Calculated properties

According to PBEsol on HSE06 geometries, N(C)–Vac(C) in 4H-SiC (4H polytype, charge 0, spin 1/2, on the hexagonal site of C and the quasi-cubic site of C, about Cs symmetry, nucleus: C with 4 Si at 1.87 to 1.89 Å, 1.88 Å from the atom with the most spin, mean of 2 alike) has a carbon-13 contact hyperfine coupling of 5.64 MHz, a b(¹³C) (where A∥ = a + 2b) of 1.93 MHz and a net unpaired spin inside the atomic Voronoi polyhedron of 0.018 electrons.